First-principles data

With r2SCAN, we obtain for a 2D sheet of Pb2CrWTe6 a workfunction of 4.94 eV.
Calculations on Tl2Ga2P2SbAs in #25 with PBE yield a mean atomic volume of 27.5 Å³ per atom.
With HSE06@PBE, we obtain for hafnium oxide in #137 (+2% biaxial strain parallel to (110), zero out-of-plane strain) a theoretical minimum direct energy gap of 6.502 eV. As measured, unstrained HfO2 (phase not stated) has a smallest direct gap of 5.9 eV.
With LDA, we obtain for L12 Fe3Al in Pm-3m (spins alternating (111) planes) a theoretical bandgap energy of 0.00 eV. In the lab, Fe3Al (Fm-3m) shows a band gap of 0 eV (metallic, no gap).